| Formula | Space group | Case | Functional | Density of states within about 0.2 eV of the Fermi energy [states/eV per atom] | Fermi-surface average of v_F [10⁵ m/s] | E_strain [meV per atom] | Uniaxial stress (tension positive) [GPa] |
|---|---|---|---|---|---|---|---|
| B2 NiAl | Pm-3m | -1% uniaxial strain along [110] | DFT (PBEsol) | 0.414 | 6.982 | 0.954 | -2.529 |